{"compound": "thermal ALD of Ir on Ir(111) from Ir(Me-amd)(CO)2, then NH3, then H2", "system": "doses: 10 Pa for 2 s then 100 Pa for 10 s then 100 Pa for 10 s, with 5 s purges, Me-amd: N,N'-dimethylacetamidinate", "method": "a mean-field microkinetic model on r2SCAN+rVV10//rev-vdW-DF2 (worse than guessing on published processes)", "remark": "this model missed its lab check; the model has no sink for the precursor's carbon, so any that stays limits growth; no growth of Ir; that may be false, as this functional puts deposition too far uphill; not yet steady", "net Ir growth per cycle (100 °C) [atoms/nm²]": 0.053}
{"compound": "carbon impurity at the (20-21)[1-210] symmetric tilt boundary in hexagonal close-packed ruthenium", "system": "most stable site, one solute atom per 0.72 nm²", "method": "r²SCAN", "shortest C-Ru distance from the solute [Å]": 2.05, "Bader charge of the C solute [e]": -0.86, "Voronoi volume of the C solute [Å³]": 8.8}
{"compound": "2H-WSe2:Nb (P63/mmc, [Nb] = 3.2×10²⁰ cm⁻³, 2% of W sites)", "system": "bulk layered crystal, periodic array of neutral dopants, at the undoped r2SCAN+rVV10 lattice, no spin-orbit coupling", "method": "LAK on r2SCAN+rVV10 geometries", "remark": "not checked against measurements", "band velocity relative to the undoped band's (corrected for the array's band folding, at the Fermi surface)": 0.97, "spectral weight kept by the unfolded band (at the Fermi surface) [%]": 84, "share of the band on Nb (at the Fermi surface) [%]": 5.1, "share of the band on the replaced atom before doping (at the Fermi surface) [%]": 1.4}
{"compound": "dissociative ionization of gaseous PH2(CF3) into PH(CF3) + H⁺ + 2 e⁻ by electron impact", "method": "PBE0-D3(BJ)//ωB97X-D3(BJ)", "remark": "not checked against measurements", "thermochemical threshold energy at 0 K [eV]": 17.01}
{"compound": "interstitial H in amorphous InGaZnO4 of low density (4.75 g/cm³)", "system": "mean over sites", "method": "HISS + transition-state theory with r2SCAN prefactors", "remark": "a learned potential made the glass; not checked against measurements; in r2SCAN it would probably ionise first at some sites", "log10 of the lowest-barrier hop's rate per second (charge -1, H moves among the metals, at 100 °C)": 2.8, "log10 of the lowest-barrier hop's rate per second (charge -1, H moves among the metals, at 250 °C)": 5.7, "log10 of the lowest-barrier hop's rate per second (charge -1, H moves among the metals, at 400 °C)": 7.3}
{"compound": "La-doped m-ZrO2 (P21/c), 6.25 cat% La, with 1.56% compensating O vacancies", "system": "clamped to the polar phase's (111) plane at +3% biaxial strain, in its own lowest orientation, one quasi-random Zr30La2O63 cell", "method": "r2SCAN+rVV10", "mean Born effective charge of La [e]": 4.34, "mean Born effective charge of Zr [e]": 5.29, "mean Born effective charge of O [e]": -2.66}
{"compound": "clean GaAs(111)A-2×2", "system": "neutral Al atom on Ga's site, 1.66 nm² cell", "method": "ωB97M-V//r2SCAN+rVV10", "remark": "r2SCAN+rVV10 missed its lab check", "segregation energy from the fifth atomic layer to the top atomic layer (negative if favourable) [eV]": 0.25, "segregation energy from the fifth atomic layer to the third atomic layer (negative if favourable) [eV]": -0.02}
{"compound": "the gas-phase dissociative ionization e⁻ + InMe2(GeH3) → InMe2⁺ + GeH3 + 2 e⁻", "method": "ωB97M-V//ωB97X-D3(BJ)", "remark": "not checked against measurements", "thermochemical threshold energy at 0 K [eV]": 8.43}
{"compound": "H-terminated Si(111) (one H per surface Si atom)", "system": "ordered monolayer of the alkene C14H12 (Si-H* + R-CH=CH2 → Si-CH2CH2R*, R = biphenyl-4-yl), 3.13 molecules per nm², 2 per cell", "method": "rev-vdW-DF2", "remark": "this kind of calculation missed its lab check; such changes were mostly too negative", "change in work function on coating (the step in the vacuum level, with no band bending) [eV]": -0.37}
{"compound": "Ge dangling bond with two Ge and one O back bonds near the Ge(001)/Al2O3 interface", "system": "0.8 Å into the Ge from interface 1, the upper (001) face of Ge against Al2O3", "method": "HSE", "remark": "one site in one model; this method failed its lab check on Si and SiC", "effective correlation energy U (charge 0) [eV]": 0.46}
{"compound": "amorphous Ga-Zn-O with Ga:Zn = 1:1", "system": "Zn atom (neighbours O at 1.90, 1.98 and 1.99 Å; nearest metal Zn at 2.91 Å; 1.93 Å from the defect) with the most spin in its sphere at an O vacancy (charge +1; the missing O was bonded to 1 Ga and 2 Zn; nearest metals Ga at 1.6 Å, Zn at 1.9 Å, Zn at 1.9 Å, Zn at 3.4 Å and Zn at 3.5 Å)", "method": "HSE06 on r2SCAN geometries", "remark": "a learned potential made the glass; this form is never the stable one in HSE06", "net s spin on the atom (in its PAW sphere) [electrons]": 0.056, "net p spin on the atom (in its PAW sphere) [electrons]": 0.053, "net d spin on the atom (in its PAW sphere) [electrons]": 0.005}
{"compound": "single Ir adatom on chlorinated monoclinic HfO2(-111), with 2.3 terminal Cl and 6.9 bridging Cl per nm²", "system": "including any reaction with the surface", "method": "r2SCAN+rVV10", "remark": "this method missed its lab check; it reacts with the surface, and a lower structure may well be missing", "binding energy against the free atom (positive if bound) [eV]": 4.08}
{"compound": "Ge DB (back bonds: 2 Ge, 1 O) + H near the HfO2/Ge(001) interface", "system": "0.3 Å into the Ge from interface 2, the lower (001) face of Ge against HfO2", "method": "r²SCAN", "remark": "one site in one model; this method missed its lab check", "Ge-H bond length (charge state 0) [Å]": 1.520, "harmonic Ge-H stretch wavenumber (charge state 0) [cm-1]": 2148, "anharmonic Ge-H stretch wavenumber (charge state 0) [cm-1]": 2068, "harmonic Ge-D stretch wavenumber (charge state 0) [cm-1]": 1530, "anharmonic Ge-D stretch wavenumber (charge state 0) [cm-1]": 1489}
{"compound": "pseudomorphic ruthenium on magnesium (0001)", "system": "2 monolayers", "method": "r2SCAN+rVV10", "work function [eV]": 4.38, "shortest distance from the first layer to substrate Mg [Å]": 2.80, "magnitude of the top layer's Hirshfeld spin moment per atom [μB]": 1.71, "top layer's d-band centre relative to the Fermi level [eV]": -1.43}
{"compound": "bare TiN(100) surface", "system": "reaction [C4H9S]* + RuO4 → [C4H9S]ORuO3* at a full inhibitor layer of butanethiol (bound by BuSH → C4H9S* + ½ H2; 5.6 per nm²), 1.78 nm² cell", "method": "optB88-vdW//r2SCAN+rVV10", "remark": "not checked against measurements; the reference layer relaxed to a lower form; the top may be a constrained point on the way into the layer", "transition-state energy (relative to the separated reactants) [eV]": 0.58}
{"compound": "clean Si(001)-2×1 terminated by a monolayer of Ge", "system": "reaction N (adatom) + Ge (top layer) → N (top layer) + Ge (adatom) (an adatom's exchange into the top layer), 2.36 nm² cell", "method": "r2SCAN+rVV10", "remark": "not checked against measurements", "activation barrier [eV]": 0.33, "reverse barrier [eV]": 1.25, "overall barrier (largest rise from any state to a later one) [eV]": 0.33}
{"compound": "polar dissociation of an isolated ZrOI molecule to ZrO⁺ and I⁻ by electron impact", "method": "ωB97M-V//ωB97X-D3(BJ)", "remark": "not checked against measurements", "thermochemical threshold energy at 0 K [eV]": 7.05}
{"compound": "dissociation of adsorbed Mo(cyclo[C(CH2CH2)CHCHCHCH]) into Mo* and cyclo[C(CH2CH2)CHCHCHCH]* on Mo(110)", "method": "optB88-vdW//rev-vdW-DF2", "remark": "the same calculation in rev-vdW-DF2 missed its lab check; the barrier may be far too high, as the path may not begin at the reactant's lowest pose; DFT didn't follow the whole path", "activation barrier from the adsorbed reactant [eV]": 0.79}
{"compound": "nitrogen-on-oxygen substitutional defect in amorphous indium-gallium-zinc oxide (In:Ga:Zn molar ratio of 3:1:2)", "system": "at an O site originally bonded to Ga at 1.80 Å, In at 2.07 Å, In at 2.24 Å, Fermi level at the conduction band minimum, against ½N2 and ½O2", "method": "r²SCAN", "remark": "a learned potential made the glass; not checked against measurements, and a related check on crystals missed; a single hole may be bound too weakly; one site in one model", "formation energy (charge 0) [eV]": 4.56}
{"compound": "amorphous Ga2O3", "system": "Ga atom (with a share of the trapped electrons; neighbours O at 1.88, 1.96, 1.97 and 2.18 Å; nearest metal Ga at 2.41 Å; 3.43 Å from the defect) at interstitial H (charge -1; as a hydroxyl; nearest metals Ga at 2.2 Å, Ga at 2.7 Å, Ga at 3.0 Å, Ga at 3.2 Å and Ga at 3.3 Å)", "method": "r2SCAN ΔSCF", "remark": "not checked against measurements; a learned potential made the glass; metals trap two of the electrons, and in HSE06 such forms are almost never as stable as charge +1; includes a lasting rearrangement of the glass; without the cell's charged background, about 0.2 eV higher per unit of positive charge", "core-level Ga 2p binding-energy shift (relative to its element's mean in the defect-free film) [eV]": -0.83}
{"compound": "the gas-phase dissociation Cu(NEtMe) → Cu + NEtMe", "method": "r2SCAN-D4//ωB97X-D3(BJ)", "remark": "not checked against measurements", "bond dissociation energy at 0 K [eV]": 1.94}
{"compound": "clean Cu(111)", "system": "C atom (bonded to F, and to 3 Cu of the surface) of intact adsorbed CF, coverage 1.14 per nm²", "method": "r2SCAN ΔSCF on r2SCAN+rVV10 geometries", "remark": "its lab check passed, but had no case like this", "core-level C 1s binding energy (from the Fermi level, calibrated to one measured line) [eV]": 284.58}
{"compound": "nucleophilic cleavage by F⁻ of the Si–N bond in the Si(NH2)2F-NH2 cluster model of Si3N4 in aqueous media", "system": "3 further explicit waters, etchant at 1 mol/L, associative path", "method": "DLPNO-CCSD(T)/CBS//B3LYP-D4 plus ωB97M-V/SMD solvation", "remark": "this method missed its lab check; the change with temperature is unreliable; ωB97M-V's Si-N barriers are far below those from measured etch rates", "log10 of the Eyring rate per bond in s⁻¹ (80 °C, 1 mol/L of etchant)": -0.8}
{"compound": "clean Si0.5Ge0.5(001)-(2×1) surface, pseudomorphically strained to Si (−2.0% strain)", "system": "reaction B (adatom) + Si (top layer) → B (top layer) + Si (adatom) (an adatom's exchange into the top layer), 2.36 nm² cell", "method": "HSE06-D3(BJ)//r2SCAN+rVV10", "remark": "not checked against measurements; its electronic state is in doubt; one random arrangement of the alloy", "activation barrier [eV]": 0.79, "reverse barrier [eV]": 1.18}
{"compound": "short-circuited VN(111)/Hf0.5Zr0.5O2(001)/VN(111) capacitor with a polar Pca2_1 film and N-terminated electrodes", "system": "8 cation planes thick, ordered alloy, rock-salt VN strained to fit the film, abrupt single-domain model, polarization counted from cubic fluorite", "method": "RPBE on r2SCAN+rVV10 geometries", "remark": "the same calculation in r2SCAN+rVV10 missed its lab check; an electrode reconstructed; sensitive to spin; includes any change in the interface's bonding", "change in the electron barrier on polarization switching (pointing away from the electrode minus toward it) [eV]": -0.96}
{"compound": "Hf0.5Zr0.5O2 in the tetragonal P42/nmc structure with La replacing 6.25% of the cations, charge-balanced by vacancies on 1.56% of the O sites", "system": "stress-free, one quasi-random Hf15Zr15La2O63 cell", "method": "HSE06 on r2SCAN+rVV10 geometries", "remark": "the same calculation in r2SCAN+rVV10 missed its lab check; the tetragonal cell is distorted, and is tetragonal only on average", "energy relative to the polar Pca21 phase [meV per formula unit]": 16.8}
{"compound": "the reaction MoO(OH)Br2* → MoOBr2* + OH* on Si-terminated Mo3Si(110)", "method": "r2SCAN+rVV10//rev-vdW-DF2", "remark": "the same calculation in rev-vdW-DF2 missed its lab check", "activation barrier from the adsorbed reactant [eV]": 0.39}
{"compound": "wurtzite ZnO", "space_group": "P63mc", "system": "V on Zn's site, charge +3, no free-carrier scattering, 1e20 defects/cm³, averaged over directions", "method": "r2SCAN + T-matrix and Boltzmann transport", "remark": "this method missed its lab check on dopants that give free carriers; the defect's scattering is probably a little low", "lattice thermal conductivity at 300 K (with only the defect's force-constant change) [W/(m K)]": 26.0}
{"compound": "an O vacancy in amorphous In-Ga oxide (In:Ga = 1:1)", "system": "180-atom sample no. 1, Fermi level at the conduction band minimum, against ½O2", "method": "HSE", "remark": "a learned potential made the glass; not checked against measurements", "lowest formation energy plus long-range migration barrier (charge +2) [eV]": 3.06}
{"compound": "an SnS-type monolayer of GeS", "system": "in a form with the polar displacement along the diagonal, on its own relaxed lattice", "method": "LDA", "remark": "not checked against measurements", "energy relative to the polar form [meV per 4-atom cell]": 17.30}
{"compound": "the gas-phase ion-pair formation e⁻ + SnCl(OH)3 → Sn(OH)3⁺ + Cl⁻ + e⁻", "method": "ωB97M-V//ωB97X-D3(BJ)", "remark": "not checked against measurements", "thermochemical threshold energy at 0 K [eV]": 8.22}
{"compound": "gaseous SeHBr", "system": "name: bromohydridoselenium", "method": "CCSD(T)//ωB97X-D3(BJ)", "remark": "not checked against measurements", "vertical ionization energy [eV]": 9.33, "adiabatic ionization energy [eV]": 9.29, "vertical electron affinity [eV]": 0.57, "adiabatic electron affinity [eV]": 1.79, "anion vertical detachment energy [eV]": 2.77}